DFT results

Task: estimate the rev-vdW-DF2 result for ethylcyclopentadienyl adsorbates on cobalt (0001) (1.33 nm² cell).
Answer: φ (coverage 3.0 nm⁻²) 3.44 eV, layer-averaged Bader charge of the adsorbates at a surface density of 3.0 nm⁻² -0.62 e, φ (coverage 3.8 nm⁻²) 3.76 eV and layer-averaged Bader charge of the adsorbates at a surface density of 3.8 nm⁻² -0.52 e

Q: What does r2SCAN+rVV10 give for a full inhibitor layer of benzotriazole (bound by benzotriazole → C6H5N3*) on clean Mo(110) surface (1.54 nm² cell, 2.0 molecules per nm²) (remark: sensitive to the site)?
A: The work function is 3.53 eV.

Task: estimate the rev-vdW-DF2 result for an adlayer of NiCp on Ni-terminated δ-Ni2Si(100) (axes b < a < c) (1.05 nm² cell).
Answer: φ (coverage 1.0 nm⁻²) 4.42 eV, layer-averaged Bader charge of the adsorbates at a surface density of 1.0 nm⁻² -0.31 e, φ (coverage 1.9 nm⁻²) 4.12 eV, layer-averaged Bader charge of the adsorbates at a surface density of 1.9 nm⁻² -0.37 e, φ (coverage 3.8 nm⁻²) 3.87 eV and layer-averaged Bader charge of the adsorbates at a surface density of 3.8 nm⁻² -0.24 e

Task: estimate the r2SCAN+rVV10 result for initially bare Ir(111), after adsorbing 3.9 H per nm² (0.76 nm² cell) (remark: this method missed its lab check on level shifts).
Answer: work function 5.56 eV and ΔΦ relative to the unmodified surface -0.09 eV

Q: What does RPBE on rescaled r2SCAN geometries give for a free-standing [100] nanowire (d = 0.46 nm) of MoSi2 (moly disilicide) [I4/mmm] (4 atoms per repeat, as Mo2Si2) (remark: this method missed its lab check on elements' work functions)?
A: The work function is 4.07 eV.

Task: estimate the DFT-r2SCAN result for a free-standing [111] nanowire (d = 0.96 nm) of IrAl [Pm-3m] (28 atoms per repeat, as Al14Ir14) (remark: this method missed its lab check on elements' work functions; magnetic here, unlike the bulk, perhaps spuriously).
Answer: work function 4.89 eV

Task: estimate the rev-vdW-DF2 result for an adlayer of dmbd on Ru(10-15) (1.35 nm² cell, dmbd: 2,3-dimethylbutadiene) (remark: a forced packing, past saturation).
Answer: φ (coverage 3.7 nm⁻²) 3.35 eV and layer-averaged Bader charge of the adsorbates at a surface density of 3.7 nm⁻² -0.49 e

Q: What does r2SCAN+rVV10 give for W lattice-matched in-plane to an Au(110) substrate (3 monolayers)?
A: The work function is 4.41 eV, the shortest interfacial bond length to substrate Au is 2.91 Å, the mean Bader charge per first-layer atom is 0.48 e, the abs(m_s) per atom in the topmost layer, Hirshfeld partitioning is 0.00 μ_B and the top-layer d-band centroid relative to the Fermi energy is 0.12 eV.

Q: What does RPBE on rescaled r2SCAN geometries give for a free-standing 0.59 nm thick (001) film of NbAs [I41md] (4 atomic layers, unlike faces with the top one Nb-terminated) (remark: this method missed its lab check on elements' work functions)?
A: The work function Φ averaged over both faces is 4.30 eV.

Q: What does PBEsol on rescaled r2SCAN geometries give for an isolated 2.93 nm thick (100) slab of PtAl [P2_13] (24 atomic layers, both faces Al/Pt-terminated and cut 0.92 Å above the next Al/Pt layer) (remark: this method missed its lab check on elements' work functions)?
A: The work function is 4.57 eV.

Task: estimate the PBEsol on rescaled r2SCAN geometries result for a free-standing [111] nanowire (d = 0.62 nm) of ZrN (zirconium(III) nitride) [Fm-3m] (20 atoms per repeat, as Zr10N10) (remark: this method missed its lab check on elements' work functions; counted from a Fermi level inside its gap).
Answer: work function 3.15 eV

Q: What does DFT-r2SCAN give for a free-standing [111] nanowire (d = 0.45 nm) of RhSi (rhodium monosilicide) [P2_13] (10 atoms per repeat, as Rh5Si5) (remark: this method missed its lab check on elements' work functions; partly reconstructed from the ideal cut)?
A: The work function is 4.46 eV.

Q: What does rev-vdW-DF2//r2SCAN+rVV10 give for the Ni(110) surface carrying 8.8 adsorbed hydrogen atoms per nm², with no termination before adsorption (0.68 nm² cell) (remark: its electronic state is in doubt; r2SCAN+rVV10 missed its lab check on level shifts)?
A: The work function is 4.90 eV and the ΔΦ relative to the unmodified surface is 0.12 eV.

Task: estimate the rev-vdW-DF2 result for atomic iodine adsorbed as a layer on Co/Si-terminated CoSi2(110) (1.21 nm² cell).
Answer: φ (coverage 3.3 nm⁻²) 4.82 eV, layer-averaged Bader charge of the adsorbates at a surface density of 3.3 nm⁻² -0.28 e, φ (coverage 4.1 nm⁻²) 4.78 eV, layer-averaged Bader charge of the adsorbates at a surface density of 4.1 nm⁻² -0.28 e, φ (coverage 4.9 nm⁻²) 4.94 eV and layer-averaged Bader charge of the adsorbates at a surface density of 4.9 nm⁻² -0.26 e

Task: estimate the rev-vdW-DF2 result for an adsorbed layer of bromine atoms on the Si termination of HfSi(210) (lattice constants a > c > b) (1.07 nm² cell) (remark: at best metastable in rev-vdW-DF2; may be far too high, as forms that rebuild the surface were set aside).
Answer: φ (coverage 11.2 nm⁻²) 5.73 eV and layer-averaged Bader charge of the adsorbates at a surface density of 11.2 nm⁻² -0.45 e

Task: estimate the RPBE on rescaled r2SCAN geometries result for an isolated 1.12 nm thick (111) slab of RuAl (ruthenium monoaluminide) [Pm-3m] (13 atomic layers, both faces Al-terminated) (remark: this method missed its lab check on elements' work functions).
Answer: work function 4.42 eV

Q: What does r2SCAN+rVV10 give for Rh lattice-matched in-plane to an Pd(100) substrate (1 monolayer) (remark: the slab's magnetism may be an artefact)?
A: The work function is 5.08 eV, the shortest interfacial bond length to substrate Pd is 2.69 Å, the mean Bader charge per first-layer atom is 0.03 e, the abs(m_s) per atom in the topmost layer, Hirshfeld partitioning is 1.37 μ_B and the top-layer d-band centroid relative to the Fermi energy is -1.67 eV.

Q: What does RPBE on rescaled r2SCAN geometries give for a free-standing 0.25 nm thick (110) film of Cu [Fm-3m] (2 atomic layers) (remark: this method missed its lab check on elements' work functions)?
A: The work function is 4.09 eV.

Task: estimate the rev-vdW-DF2 result for Li/1H-TaS2 monolayer with one upper-face S monovacancy (one Li atom, no substrate) (where it lands from above, in a periodic sheet of 47 atoms).
Answer: adatom-side work function 5.16 eV

Task: estimate the DFT-r2SCAN result for a free-standing 0.73 nm thick (11-20) film of WC [P-6m2] (5 atomic layers) (remark: this method missed its lab check on elements' work functions; magnetic here, unlike the bulk, perhaps spuriously).
Answer: work function 4.77 eV

Q: What does RPBE on rescaled r2SCAN geometries give for an isolated 0.71 nm thick (111) slab of Al3Sc (scandium trialuminide) [Pm-3m] (3 atomic layers, with 3.5 H atoms/nm² adsorbed in an ordered layer on the top face) (remark: this method missed its lab check on elements' work functions)?
A: The work function Φ averaged over both faces is 4.06 eV.

Task: estimate the DFT-r2SCAN result for an isolated 1.41 nm thick (110) slab of CuAl2 (copper dialuminide) [I4/mcm] (13 atomic layers, both faces Al-terminated and cut 1.35 Å above the next Al layer) (remark: this method missed its lab check on elements' work functions).
Answer: work function 4.43 eV

Task: estimate the rev-vdW-DF2 result for an adlayer of C2H5 on Al-terminated Al3Ti(110) (1.4 nm² cell) (remark: the surface itself rearranges; may be far too high, as forms that rebuild the surface were set aside).
Answer: φ (coverage 8.6 nm⁻²) 4.08 eV

Q: What does rev-vdW-DF2 give for the Si-terminated ZrSi2(021) surface with an adsorbed N(CH3)2 layer (lattice constants c < a < b) (0.92 nm² cell)?
A: The φ (coverage 4.4 nm⁻²) is 3.40 eV, the layer-averaged Bader charge of the adsorbates at a surface density of 4.4 nm⁻² is -0.76 e, the φ (coverage 5.5 nm⁻²) is 3.20 eV and the layer-averaged Bader charge of the adsorbates at a surface density of 5.5 nm⁻² is -0.77 e.